Computed values

Task: estimate the RPBE on rescaled r²SCAN geometries result for the Mo_Cu-B_i pair in copper (#225) (108-site supercell) (remark: not checked against measurements; the lone B has another site of nearly the same energy).
Answer: binding energy (of the most stable configuration found, positive if they attract) 0.737 eV

Q: What does r²SCAN+rVV10 give for the band of the symmetric C-H stretch of CH3 bonded to N (2 modes per cell) at the reacting site after the step N-H* + Hf(NEtMe)4 → N-Hf(NEtMe)3* + HNEtMe on alpha-cristobalite SiO₂ (101) surface carrying 4.9 × 10¹⁴ NH₂/cm² (1.6 nm² cell) (remark: such values missed their lab check in r2SCAN+rVV10; one of several forms of this termination; the product may have lower forms)?
A: The harmonic wavenumber of the band's lowest mode is 2923 cm-1 and the harmonic wavenumber of the band's highest mode is 2929 cm-1.

Task: estimate the CCSD(T)//ωB97X-D3(BJ) result for the gas-phase dissociation TeMe(SH) → Te(SH) + CH3 (remark: not checked against measurements).
Answer: bond dissociation energy at 0 K 2.17 eV

Task: estimate the r²SCAN+rVV10 result for the reaction OH* + MeSO3H → O3SMe* + H2O (surface group's replacement) on hydroxylated alpha-Al₂O₃ (0001) surface with 15.3 bridging OH groups per square nanometre (1.37 nm² cell).
Answer: zero-point correction to the adsorption energy before reaction -0.01 eV and zero-point correction to the reaction energy (from the separated reactants to the separated products) -0.12 eV

Task: estimate the rev-vdW-DF2 result for cyclic surface species [C(C(CH₂)₂)CH(O)CHC(CH)CHCH] on Ru(0001) (remark: this method missed its lab check).
Answer: formation energy (against CH4(g), H2O(g) and H2(g)) 8.09 eV

Q: What does LAK on r²SCAN geometries give for an In atom (neighbours O at 2.06, 2.13, 2.17, 2.19, 2.21 and 2.43 Å; nearest metal Ga at 3.02 Å; 4.19 Å from the defect) at an O vacancy (charge +1; the missing O was bonded to 1 Ga and 3 Zn; nearest metals Ga at 1.6 Å, Zn at 2.0 Å, Zn at 2.7 Å, Zn at 2.8 Å and Ga at 3.6 Å) in am-InGaZnO₄ (remark: a learned potential made the glass; this form is never the stable one in HSE06)?
A: The net s spin on the atom (in its PAW sphere) is 0.001 electrons, the net p spin on the atom (in its PAW sphere) is 0.000 electrons and the net d spin on the atom (in its PAW sphere) is 0.000 electrons.

Q: What does scalar-relativistic r²SCAN give for an isolated pair of neutral C and Mn atoms (lowest electronic state found, the interaction energy over the bare nuclei's repulsion) (remark: not checked against measurements)?
A: The screening function (0.1 Å apart) is 0.498, the screening function (0.125 Å apart) is 0.435, the screening function (0.15 Å apart) is 0.382, the screening function (0.2 Å apart) is 0.294, the screening function (0.25 Å apart) is 0.227 and the screening function (0.3 Å apart) is 0.178.

Q: What does HSE06 ΔSCF on r²SCAN geometries give for interstitial Rh in monoclinic HfO2 (P21/c) (charge +3, atom: O with 1 Rh at 2.02 Å and 3 Hf at 2.13 to 2.22 Å, 2.0 Å from the defect) (remark: such values missed their lab check)?
A: The core-level O 1s binding-energy shift (relative to the same site in the perfect crystal) is 1.47 eV and the core-level O 1s binding-energy shift (relative to the mean over O's sites in the perfect crystal) is 1.21 eV.

Task: estimate the PBE0-D3(BJ)/SMD//B3LYP-D4 with no outer waters and a literature proton hydration energy result for the acid dissociation [SrCl(H₂O)₇]⁺(aq) ⇌ [SrCl(OH)(H₂O)₅](aq) + H₂O + H⁺(aq) (remark: the same calculation in ωB97M-V/SMD missed its lab check; the method's mean absolute error on like measurements is 4.1 log units).
Answer: pKa at 25 °C 17.0

Q: What does transition-state theory on optB88-vdW//r²SCAN+rVV10 give for tricarbonyl(1,3-cyclohexadiene)ruthenium adsorbed on a full inhibitor layer of pyridine (bound by pyridine → C5H4N* + ½ H2; 4.5 per nm²) on bare TiN(100) surface (1.78 nm² cell) (remark: not checked against measurements; its electronic state is in doubt; with estimated vibrations)?
A: The log10 of the rate constant of molecular desorption in s⁻¹ (150 °C) is 11.4 and the log10 of the rate constant of molecular desorption in s⁻¹ (250 °C) is 12.7.

Q: What does LAK on r²SCAN geometries give for an In atom (bonded to 4 O at 2.04 to 2.11 Å) in amorphous multicomponent oxide with In, Ga and Zn cations in a mole ratio of 2:1:1 (defect-free, quenched sample 7) (remark: such values missed their lab check, which had only other elements; a learned potential made the glass; the sign means little, as η is near 1)?
A: The quadrupole coupling C_Q of ¹¹⁵In is 199 MHz.

Q: What does ωB97X-D3(BJ) give for gaseous PdF2⁺ (quartet, cation of: palladium difluoride) (remark: a ground state's spin is unsure)?
A: The harmonic wavenumber (mode 1 of 4 in ascending order) is 94 cm-1, the harmonic wavenumber (mode 2 of 4 in ascending order) is 97 cm-1, the harmonic wavenumber (mode 3 of 4 in ascending order) is 691 cm-1 and the harmonic wavenumber (mode 4 of 4 in ascending order) is 797 cm-1.

Q: What does DFT (LDA) give for Li-Si co-doped wurtzite GaN with 4.17% Li and 8.33% Si on the cation sites (stress-free, one quasi-random Ga42Si4Li2N48 cell) (remark: not checked against measurements)?
A: The lattice constant a is 3.135 Å and the lattice constant c is 5.102 Å.

Q: What does ωB97X-D3(BJ) give for gaseous GeF2Cl⁺ (singlet, cation of: chlorodifluorogermyl radical)?
A: The Ge-F distance (center to ligand) is 1.660 Å, the Ge-Cl distance is 2.014 Å, the Cl-Ge-F angle is 123 degrees and the F-Ge-F angle is 114 degrees.

Task: estimate the transition-state theory on RPBE//r²SCAN+rVV10 result for the reaction Ge (second layer) + Si (top layer) → Ge (top layer) + Si (second layer) (direct exchange between the top two layers; the two bonded atoms swap places directly, with no adatom or vacancy to help) on clean Si(001)-2×1, strained by +1.5% in its plane (2.44 nm² cell) (remark: not checked against measurements; a bare dimer is flat rather than buckled in some state; a higher saddle may lie on the way; on this stretched face a flat dimer may be lower).
Answer: log10 of the rate constant of crossing the barrier in s⁻¹ (400 °C) 1.0, log10 of the rate constant of crossing the barrier in s⁻¹ (600 °C) 3.8, log10 of the rate constant of crossing the barrier in s⁻¹ (800 °C) 5.7 and log10 of the rate constant of crossing the barrier in s⁻¹ (1000 °C) 6.9

Q: What does harmonic transition-state theory on RPBE//rev-vdW-DF2 give for the elementary step SiHF₂* → SiHF* + F* on the Si-terminated (011) surface of IrSi (axes b < a < c) (remark: the saddle has no imaginary mode on a rigid slab; the barrier may be far too high, as the path may not begin at the reactant's lowest pose)?
A: The log10 of the forward rate constant in s⁻¹ (200 °C) is 7.9, the log10 of the forward rate constant in s⁻¹ (300 °C) is 8.7, the log10 of the forward rate constant in s⁻¹ (400 °C) is 9.3 and the log10 of the backward rate constant in s⁻¹ (300 °C, per site at unit coverages) is 6.6.

Task: estimate the HSE06 + transition-state theory with a kT/h prefactor result for a •Si≡C_3 centre near the polar-face 4H-SiC/SiO₂ interface (0.8 Å into the 4H-SiC from interface 1, the Si face, (0001), of 4H-SiC against SiO2, total charge 0, reaction: Si-H → bare Si + H in a nearby bond) (remark: one path at one site in one model; the bonds that change differ from those named; an end point may not be fully relaxed; the path dips below its end; a lower spin state wasn't relaxed; this method missed its lab check).
Answer: log10 of the zero-point-corrected reverse rate per second (at 125 °C) -10.9 and log10 of the zero-point-corrected reverse rate per second (at 400 °C) -0.9

Q: What does ωB97M-V//ωB97X-D3(BJ) give for gaseous BCl2(OMe) (name: dichloro(methoxy)borane)?
A: The change in the cation's energy on relaxing from the neutral's geometry is -0.51 eV.

Task: estimate the LAK on r²SCAN geometries result for Ge (Fd-3m) with Sb on 1.56% of the Ge sites (6.8×10²⁰ cm⁻³) (periodic array of neutral dopants, at the undoped r2SCAN lattice, no spin-orbit coupling, conduction band edge taken at L) (remark: the same calculation in HSE06 missed its lab check).
Answer: rise of the absorption edge (undoped host with as many electrons in rigid bands) 0.370 eV, optical effective mass (undoped host with as many electrons in rigid bands) 0.180 m_e and unscreened plasma energy (undoped host with as many electrons in rigid bands) 2.29 eV

Task: estimate the r²SCAN on r²SCAN+rVV10 geometries result for a surface Mo atom (bonded to O and 10 Mo, and to O of the adsorbate; 1.1 Å below the adsorbate-free surface's top heavy atom) beside intact adsorbed SiMe3(OMe) on Mo(110)-(2×1) with 0.5 ML of O in threefold hollow sites (coverage 0.89 per nm²) (remark: at best metastable, as a reacted form is lower).
Answer: Bader charge of Mo (ground state) 0.52 e and Bader charge of Mo (with the core hole, counting its charge) 0.09 e

Q: What does PBEsol on r²SCAN+rVV10 geometries give for a free-standing α-Ga₂O₃(0001) slab (corundum, R3̄c) with 8 cation layers (indexed on a 5.0 × 5.0 × 13.4 Å cell, bare) (remark: not checked against measurements)?
A: The surface energy (mean of both faces) is 1.11 J/m², the energy relative to the bulk β (C2/m) phase is 211.5 meV per cation, the energy of the crystal that it was cut from relative to the bulk β (C2/m) phase is 24.7 meV per cation and the magnitude of the difference between its faces' vacuum levels is 0.00 eV.

Q: What does DD-RSH-CAM give for an yttrium-on-silicon substitution in alpha-silicon nitride (#159) (on the 6c site with 4 N neighbours at a mean 1.74 Å) (remark: this method missed its lab check)?
A: The lowest stable charge is -1 e.

Q: What does HISS give for a near-interface O dangling-bond defect (O bonded to two Hf) with additional H in a-HfO₂/monolayer WSe₂ (1.2 Å into the amorphous HfO2 from interface 2) (remark: one site in one model; a lower structure may be missing; not checked against measurements)?
A: The binding energy (positive if bound) relative to a free H atom (charge 0 before and after) is 5.34 eV, the binding energy (positive if bound) relative to a free H atom (Fermi level at the VBM of monolayer WSe2) is 4.70 eV, the binding energy (positive if bound) relative to a free H atom (Fermi level at mid-gap of monolayer WSe2) is 3.79 eV and the binding energy (positive if bound) relative to a free H atom (Fermi level at the CBM of monolayer WSe2) is 2.89 eV.

Task: estimate the PBEsol on HSE06 geometries result for a complex of substitutional tin and substitutional zinc in silicon (charge -1, spin 1/2, about C3v symmetry, nucleus: Si with 4 Si at 2.35 to 2.36 Å, 5.89 Å from the atom with the most spin, mean of 3 alike).
Answer: net spin on the atom (in its Voronoi cell) 0.030 electrons